Simulation summary

When a V<sub>Al</sub> center in AlICl<sub>6</sub> in P2<sub>1</sub> (in equilibrium with the phases into which the crystal would decompose) is calculated with r2SCAN+rVV10 with HSE06 band edges, the formation energy at the VBM for charge state +1 is 0.05 eV, the formation energy at the VBM for charge state 0 is 0.64 eV, the formation energy at the VBM for charge state -1 is 1.93 eV, the formation energy at the VBM for charge state -2 is 4.56 eV and the formation energy at the VBM for charge state -3 is 8.06 eV. When a H<sub>i</sub> center in Ag<sub>4</sub>HgGe<sub>2</sub>S<sub>7</sub> in Cc (in the growth that favours it most) is calculated with r2SCAN with HSE06 band edges (remark: further charges may be stable), the formation energy at the VBM for charge state +1 is 0.13 eV and the formation energy at the VBM for charge state -1 is 3.17 eV.